tetragonal La₂NTe in P4/nmm, No. 129, (100) surface plane, 9.4 Å thick film | r2SCAN+D3(BJ) | density of states N(E) averaged over approximately EF ± 0.2 eV 0.670 states/eV per atom
Ru2Co in P-6m2, (11-20) surface, 4.0 Å film | BLYP | density of states N(E) averaged over approximately EF ± 0.2 eV 1.567 states/eV per atom | DOS spin polarization near EF -6.31 % | largest local magnetic moment (spin contribution) 1.718 μ_B
CoPd2Ni4 in R3m, (11-20) surface, 6.4 Å film | DFT (PBEsol) | density of states N(E) averaged over approximately EF ± 0.2 eV 1.516 states/eV per atom | DOS spin polarization near EF -74.89 % | largest local magnetic moment (spin contribution) 1.997 μ_B
trigonal Hf₃NbC₂Si₂ in P3m1, No. 156 | TM | density of states N(E) averaged over approximately EF ± 0.2 eV 0.461 states/eV per atom